Relaxed structures from a DFT study of Fe on In's site at the P core of the 90° Shockley partial in InP (F-43m)

They can include metastable forms and reference structures, such as a clean host or a free molecule. Learned potentials proposed many of the starting structures, and made any amorphous part.

The defect in the dipole's cell (FeIn287P288, net moment 5 μB), relaxed in r2SCAN:
576
Lattice="20.4103 -20.5032 0.021 22.9027 20.5032 -0.0398 0 0 16.707" pbc="T T T"
P 11.427 -10.664 0.023
P 21.14 -7.446 0.001
P 28.299 -7.267 0.001
In 8.953 -6.363 0.016
In 23.511 -6.437 -0.001
In 30.699 -6.434 0.023
P 23.684 -3.867 -0.005
P 30.78 -3.867 0.009
P 37.692 -3.931 -0.001
P 8.851 -3.808 0.014
In 3.963 -2.975 0.006
In 18.935 -2.997 -0.003
P 19.368 -0.462 -0.009
In 1.105 0.431 0.002
In 8.182 0.408 0.034
P 36.89 2.949 -0.007
P 22.074 2.986 -0.011
In 17.378 3.895 -0.006
In 24.49 3.864 -0.013
P 17.442 6.439 0.004
P 24.601 6.42 -0.006
P 31.887 6.362 0.039
In 19.832 7.279 -0.005
In 27.021 7.268 0
In 34.311 7.256 -0.007
P 12.642 9.789 -0.014
P 19.841 9.831 0.003
P 27.056 9.829 -0.006
In 15.037 10.622 0.032
In 22.236 10.693 -0.009
In 29.476 10.688 0.008
P 22.183 13.251 -0.015
P 29.441 13.25 -0.015
In 17.389 14.023 -0.004
In 24.587 14.107 -0.021
In 19.637 17.495 -0.031
P 3.53 -0.437 0.066
In 31.868 3.783 0.113
P 15.003 13.172 0.088
In 14.545 0.592 0.195
In 33.182 -3.089 0.288
P 33.932 -0.616 0.901
In 12.055 0.595 1.462
P 36.005 -0.626 1.741
P 22.196 -10.622 1.94
P 12.755 -3.717 1.928
In 12.676 -6.295 2.029
P 30.052 -0.499 2.006
In 25.39 0.442 1.989
In 40.846 0.453 2.038
P 11.423 3.039 2.012
In 6.752 3.898 2.03
In 13.786 3.94 2.046
In 9.06 7.28 2.028
In 23.223 17.513 2.049
P 22.838 20.06 2.046
P 17.625 -17.501 2.089
In 20.036 -16.639 2.092
P 19.912 -14.085 2.091
P 27.078 -14.059 2.066
In 15.04 -13.258 2.095
In 22.304 -13.193 2.069
P 15.07 -10.681 2.081
P 29.439 -10.681 2.075
In 31.851 -9.902 2.088
In 10.222 -9.759 2.115
In 17.511 -9.826 2.064
In 24.633 -9.825 2.064
P 31.841 -7.363 2.093
P 17.525 -7.26 2.093
P 24.712 -7.27 2.084
P 10.234 -7.173 2.103
In 19.964 -6.448 2.061
In 27.111 -6.426 2.082
P 20.109 -3.878 2.084
P 27.224 -3.867 2.076
P 5.221 -3.813 2.106
In 36.513 -3.141 2.102
In 22.524 -2.977 2.075
In 29.62 -3.041 2.093
In 7.645 -2.91 2.141
In 15.283 -2.928 2.057
P 15.907 -0.442 2.116
P 22.951 -0.436 2.055
In 4.779 0.436 2.13
In 18.282 0.418 2.106
P 4.386 2.984 2.069
P 18.509 2.976 2.082
P 25.711 2.99 2.062
In 35.549 3.727 2.079
In 28.165 3.826 2.072
In 20.9 3.851 2.083
P 35.516 6.324 2.067
P 21.006 6.408 2.086
P 28.246 6.393 2.082
P 13.839 6.474 2.081
In 30.68 7.243 2.132
In 16.244 7.258 2.093
In 23.406 7.28 2.084
P 16.242 9.805 2.116
P 23.437 9.839 2.082
P 30.712 9.825 2.096
In 18.633 10.659 2.094
In 25.848 10.7 2.082
P 18.584 13.213 2.094
P 25.812 13.261 2.072
In 20.97 14.085 2.076
In 28.229 14.13 2.077
P 20.836 16.642 2.058
In 34.222 -6.543 2.222
P 33.037 2.886 2.25
P 7.233 -0.372 2.252
P 34.165 -4.003 2.409
In 32.354 0.417 2.651
P 12.319 -0.417 3.854
In 28.832 0.429 4.038
In 37.083 0.428 3.992
In 21.096 -9.836 4.13
P 13.868 -7.182 4.148
In 11.646 -2.882 4.088
P 26.448 -0.44 4.13
P 39.562 -0.436 4.055
P 14.922 2.972 4.12
P 36.849 2.971 4.149
P 7.872 3.107 4.141
In 39.289 3.841 4.13
In 10.263 3.939 4.11
P 10.252 6.482 4.119
P 24.436 16.65 4.142
In 19.636 17.527 4.133
P 21.224 -17.513 4.179
In 23.619 -16.641 4.174
P 16.277 -14.103 4.179
P 23.49 -14.081 4.16
In 18.698 -13.245 4.178
In 25.891 -13.246 4.167
P 11.437 -10.675 4.19
P 18.682 -10.687 4.171
P 25.821 -10.694 4.154
In 28.225 -9.873 4.158
In 13.856 -9.765 4.163
P 21.143 -7.278 4.169
P 28.241 -7.331 4.172
In 30.654 -6.596 4.186
In 16.32 -6.368 4.178
In 23.544 -6.405 4.171
In 9.033 -6.232 4.194
P 30.639 -4.071 4.165
P 37.702 -3.905 4.204
P 16.437 -3.806 4.186
P 23.688 -3.848 4.166
P 9.066 -3.626 4.199
In 3.938 -2.986 4.185
In 18.909 -2.988 4.168
In 26.091 -2.986 4.162
P 19.37 -0.452 4.228
P 3.535 -0.443 4.174
In 1.132 0.439 4.15
In 14.716 0.399 4.193
In 21.796 0.43 4.174
P 29.36 2.949 4.183
P 22.09 2.983 4.164
In 17.312 3.825 4.162
In 24.506 3.855 4.154
P 17.408 6.385 4.181
P 24.618 6.419 4.164
P 31.885 6.355 4.242
In 19.802 7.247 4.173
In 34.316 7.242 4.162
In 12.65 7.286 4.168
In 27.037 7.283 4.166
P 12.634 9.826 4.175
P 19.826 9.804 4.178
P 27.083 9.852 4.165
In 15.045 10.61 4.212
In 22.222 10.676 4.171
In 29.506 10.736 4.175
P 22.174 13.235 4.164
P 29.511 13.318 4.159
In 17.391 14.041 4.189
In 24.576 14.095 4.158
In 31.853 3.776 4.332
P 15.024 13.15 4.265
In 8.357 0.589 4.381
In 32.925 -3.127 4.488
P 32.254 -0.636 5.128
In 10.843 0.589 5.651
P 30.175 -0.632 5.949
P 36.121 -0.503 6.137
In 40.816 0.433 6.147
P 22.267 -10.687 6.247
In 29.583 -3.126 6.239
In 25.362 0.461 6.246
P 11.428 3.039 6.175
In 20.891 3.836 6.248
In 13.819 3.855 6.223
In 28.132 3.858 6.244
P 13.831 6.413 6.239
In 9.058 7.277 6.218
P 25.803 13.244 6.244
In 20.97 14.093 6.249
In 28.218 14.108 6.241
P 20.832 16.653 6.225
In 23.22 17.525 6.227
P 22.847 20.075 6.192
P 17.598 -17.517 6.262
In 20.016 -16.659 6.267
P 19.9 -14.103 6.269
P 27.072 -14.061 6.27
In 15.074 -13.221 6.268
In 22.307 -13.245 6.264
P 15.059 -10.655 6.255
P 29.43 -10.678 6.253
In 31.839 -9.881 6.285
In 10.228 -9.763 6.278
In 17.487 -9.814 6.26
In 24.667 -9.83 6.255
P 17.533 -7.256 6.255
P 24.705 -7.276 6.263
P 31.839 -7.34 6.298
P 10.236 -7.177 6.278
In 27.105 -6.451 6.265
In 19.957 -6.411 6.257
In 12.677 -6.299 6.262
P 20.111 -3.856 6.254
P 27.19 -3.897 6.261
P 5.201 -3.841 6.264
P 12.745 -3.715 6.268
In 36.504 -3.052 6.276
In 22.531 -2.978 6.257
In 7.613 -2.916 6.265
In 15.254 -2.915 6.298
P 6.987 -0.428 6.315
P 22.957 -0.44 6.262
In 4.619 0.435 6.294
In 18.127 0.419 6.303
P 4.372 2.996 6.251
P 18.488 2.967 6.253
P 25.693 3.005 6.254
In 35.638 3.846 6.279
In 6.75 3.892 6.255
P 21.001 6.397 6.258
P 28.237 6.417 6.262
P 35.558 6.406 6.254
In 16.228 7.239 6.271
In 23.404 7.266 6.251
In 30.668 7.27 6.306
P 16.237 9.79 6.299
P 23.435 9.827 6.256
P 30.71 9.843 6.269
In 18.63 10.644 6.267
In 25.847 10.684 6.253
P 18.591 13.197 6.267
In 34.231 -6.534 6.367
P 15.664 -0.379 6.415
P 33.219 2.94 6.432
P 34.188 -3.989 6.485
In 33.843 0.464 6.823
P 10.572 -0.435 8.028
In 29.13 0.436 8.192
In 37.358 0.403 8.17
In 25.888 -13.2 8.346
P 25.861 -10.65 8.349
In 28.267 -9.821 8.345
P 13.898 -7.229 8.328
In 16.339 -6.397 8.35
P 16.488 -3.844 8.345
P 23.696 -3.838 8.349
In 18.934 -2.993 8.35
In 26.102 -2.96 8.343
In 11.273 -2.902 8.259
P 19.369 -0.459 8.345
P 39.744 -0.455 8.28
P 26.645 -0.432 8.261
In 21.77 0.439 8.329
P 36.876 2.936 8.346
P 7.925 2.986 8.322
P 22.075 2.988 8.343
P 29.393 2.978 8.312
P 15.002 3.103 8.334
In 10.287 3.895 8.274
In 17.38 3.889 8.348
In 24.49 3.866 8.34
In 39.29 3.854 8.324
P 10.245 6.444 8.3
P 24.602 6.421 8.347
In 12.649 7.247 8.325
In 19.832 7.278 8.349
In 34.31 7.255 8.347
P 12.634 9.79 8.339
P 27.059 9.829 8.348
In 22.236 10.693 8.344
P 22.183 13.251 8.338
P 29.443 13.25 8.339
In 17.387 14.022 8.35
In 24.588 14.108 8.332
P 24.454 16.665 8.315
In 19.636 17.492 8.322
P 21.214 -17.519 8.357
In 23.61 -16.652 8.361
P 16.279 -14.091 8.361
P 23.503 -14.092 8.356
In 18.7 -13.238 8.36
P 11.423 -10.665 8.376
P 18.676 -10.678 8.357
In 13.85 -9.798 8.352
In 21.089 -9.824 8.355
P 21.139 -7.265 8.355
P 28.299 -7.266 8.354
In 8.955 -6.363 8.37
In 23.547 -6.4 8.353
In 30.699 -6.434 8.376
P 30.78 -3.866 8.363
P 37.69 -3.933 8.353
P 8.853 -3.808 8.368
In 3.963 -2.971 8.36
P 3.531 -0.432 8.419
In 1.105 0.43 8.356
In 8.182 0.41 8.387
P 17.443 6.435 8.357
P 31.886 6.363 8.393
In 27.023 7.268 8.354
P 19.841 9.83 8.357
In 15.031 10.621 8.385
In 29.48 10.688 8.361
P 15.001 13.171 8.441
In 14.547 0.59 8.548
In 31.868 3.783 8.467
In 33.183 -3.09 8.642
P 33.931 -0.617 9.256
In 12.055 0.595 9.814
P 36.004 -0.63 10.097
P 12.757 -3.718 10.282
In 25.39 0.446 10.345
P 17.621 -17.506 10.442
In 20.032 -16.646 10.447
P 19.91 -14.093 10.446
P 27.073 -14.055 10.422
In 22.316 -13.235 10.447
P 15.043 -10.686 10.448
P 29.429 -10.678 10.437
In 31.844 -9.903 10.444
In 24.676 -9.822 10.444
P 31.839 -7.363 10.447
P 24.719 -7.266 10.439
In 19.948 -6.412 10.449
In 27.117 -6.423 10.438
In 12.678 -6.296 10.385
P 27.227 -3.864 10.429
In 22.526 -2.97 10.433
In 29.622 -3.04 10.448
In 15.285 -2.93 10.413
P 30.052 -0.498 10.36
P 22.951 -0.429 10.412
In 40.845 0.449 10.393
P 4.382 2.99 10.43
P 11.423 3.039 10.363
P 18.51 2.972 10.438
P 25.712 2.993 10.416
In 35.545 3.723 10.434
In 20.901 3.849 10.437
In 28.166 3.827 10.427
In 6.749 3.9 10.386
In 13.786 3.94 10.398
P 35.509 6.32 10.423
P 21.007 6.407 10.439
P 28.247 6.395 10.436
P 13.838 6.474 10.433
In 9.057 7.282 10.383
In 16.244 7.257 10.445
In 23.406 7.279 10.438
P 23.438 9.839 10.436
In 18.632 10.659 10.446
In 25.849 10.7 10.435
P 18.583 13.212 10.448
P 25.812 13.261 10.425
In 20.969 14.085 10.43
In 28.229 14.131 10.43
P 20.835 16.642 10.412
In 23.223 17.513 10.403
P 22.838 20.06 10.401
In 15.032 -13.265 10.452
P 22.276 -10.679 10.46
In 10.226 -9.759 10.473
In 17.471 -9.824 10.452
P 17.52 -7.259 10.453
P 10.236 -7.173 10.457
P 20.104 -3.851 10.451
P 5.221 -3.812 10.459
In 36.512 -3.144 10.456
In 7.645 -2.909 10.494
P 15.908 -0.443 10.471
In 4.778 0.441 10.486
In 18.285 0.412 10.465
In 30.681 7.244 10.486
P 16.241 9.804 10.467
P 30.715 9.825 10.451
In 34.22 -6.544 10.576
P 7.232 -0.371 10.605
P 33.035 2.885 10.604
P 34.163 -4.005 10.763
In 32.353 0.416 11.006
P 12.319 -0.417 12.207
In 37.083 0.428 12.346
In 11.646 -2.882 12.441
P 39.562 -0.436 12.411
In 28.832 0.43 12.392
P 21.224 -17.513 12.535
In 23.619 -16.641 12.545
P 16.277 -14.103 12.534
P 23.491 -14.081 12.55
In 18.698 -13.245 12.533
In 25.892 -13.246 12.529
P 18.682 -10.687 12.536
P 25.822 -10.695 12.546
In 28.226 -9.873 12.532
In 13.856 -9.765 12.535
P 21.143 -7.278 12.533
P 28.241 -7.331 12.53
P 13.868 -7.182 12.507
In 30.654 -6.597 12.542
In 16.319 -6.368 12.54
In 23.544 -6.404 12.525
In 9.033 -6.232 12.547
P 30.639 -4.072 12.521
P 16.437 -3.806 12.546
P 23.688 -3.848 12.52
In 3.938 -2.986 12.537
In 18.909 -2.988 12.542
In 26.091 -2.986 12.515
P 3.535 -0.443 12.528
P 26.448 -0.439 12.483
In 1.132 0.439 12.505
In 14.716 0.399 12.547
In 21.796 0.43 12.533
P 29.36 2.949 12.538
P 14.922 2.972 12.472
P 22.09 2.983 12.52
P 36.849 2.972 12.503
P 7.872 3.107 12.494
In 17.312 3.825 12.516
In 39.289 3.841 12.483
In 10.264 3.939 12.463
In 24.506 3.855 12.509
P 17.408 6.385 12.533
P 24.618 6.419 12.519
P 10.252 6.481 12.471
In 19.802 7.246 12.526
In 34.316 7.242 12.519
In 12.65 7.286 12.521
In 27.037 7.282 12.52
P 12.635 9.826 12.527
P 19.826 9.804 12.53
P 27.083 9.852 12.518
In 22.222 10.676 12.524
In 29.506 10.736 12.529
P 22.174 13.235 12.517
P 29.511 13.318 12.512
In 17.391 14.042 12.542
In 24.576 14.095 12.511
P 24.436 16.65 12.495
In 19.636 17.527 12.488
P 11.437 -10.675 12.553
In 21.097 -9.836 12.574
P 37.701 -3.904 12.559
P 9.066 -3.626 12.552
P 19.369 -0.452 12.594
P 31.885 6.355 12.598
In 15.045 10.609 12.564
P 15.024 13.15 12.618
In 8.357 0.589 12.734
In 31.853 3.776 12.687
In 32.925 -3.128 12.843
P 32.253 -0.637 13.482
In 10.843 0.589 14.004
P 30.174 -0.633 14.303
P 36.123 -0.499 14.493
In 40.818 0.437 14.502
P 11.429 3.038 14.527
P 22.847 20.076 14.547
P 17.602 -17.512 14.615
In 20.02 -16.652 14.622
P 19.902 -14.095 14.624
P 27.078 -14.064 14.627
In 15.081 -13.215 14.625
In 22.297 -13.204 14.642
P 15.086 -10.65 14.621
P 29.441 -10.681 14.614
In 31.846 -9.881 14.642
In 10.225 -9.763 14.636
In 17.526 -9.816 14.647
In 24.625 -9.833 14.635
P 17.538 -7.258 14.615
P 24.698 -7.28 14.618
P 10.234 -7.176 14.632
In 27.1 -6.454 14.621
In 19.974 -6.446 14.645
In 12.675 -6.297 14.618
P 20.116 -3.882 14.621
P 27.188 -3.9 14.614
P 5.201 -3.842 14.616
P 12.743 -3.714 14.623
In 29.58 -3.128 14.593
In 22.53 -2.986 14.615
In 36.505 -3.048 14.631
In 7.612 -2.917 14.618
P 22.958 -0.446 14.618
In 25.361 0.457 14.602
P 4.377 2.989 14.612
P 18.486 2.97 14.608
P 25.693 3.002 14.608
In 20.89 3.837 14.603
In 35.642 3.849 14.634
In 6.754 3.889 14.61
In 13.82 3.855 14.575
In 28.131 3.856 14.599
P 13.833 6.413 14.591
P 21.001 6.398 14.612
P 28.236 6.416 14.617
P 35.565 6.41 14.609
In 16.229 7.241 14.623
In 9.062 7.275 14.573
In 23.404 7.266 14.605
P 23.434 9.827 14.609
P 30.707 9.843 14.624
In 18.632 10.645 14.619
In 25.846 10.684 14.606
P 18.591 13.198 14.62
P 25.803 13.244 14.597
In 20.97 14.093 14.602
In 28.218 14.108 14.594
P 20.832 16.653 14.579
In 23.221 17.525 14.581
P 31.841 -7.339 14.653
In 34.233 -6.533 14.721
In 15.251 -2.913 14.654
P 6.988 -0.43 14.668
In 4.62 0.43 14.65
In 18.124 0.423 14.662
In 30.667 7.27 14.661
P 16.238 9.791 14.65
P 22.189 -10.631 14.766
P 34.189 -3.988 14.84
P 15.661 -0.377 14.77
P 33.222 2.943 14.786
In 33.843 0.465 15.176
P 10.572 -0.434 16.381
In 29.126 0.432 16.546
In 37.362 0.413 16.524
In 11.271 -2.901 16.613
P 39.744 -0.452 16.634
P 26.641 -0.443 16.614
In 10.291 3.893 16.628
P 21.215 -17.518 16.71
In 23.61 -16.649 16.715
P 16.305 -14.066 16.715
P 23.505 -14.088 16.71
In 18.728 -13.19 16.714
In 25.89 -13.201 16.699
P 25.861 -10.653 16.702
P 18.848 -10.616 16.711
In 13.855 -9.797 16.706
Fe 21.092 -9.823 16.707
In 28.266 -9.822 16.699
P 13.897 -7.228 16.681
In 16.339 -6.396 16.703
P 16.487 -3.843 16.699
In 26.091 -2.976 16.696
In 21.77 0.436 16.683
P 7.93 2.983 16.676
P 29.393 2.975 16.665
P 15.001 3.105 16.688
In 39.306 3.873 16.678
P 10.251 6.441 16.654
In 12.653 7.246 16.679
P 24.454 16.664 16.668
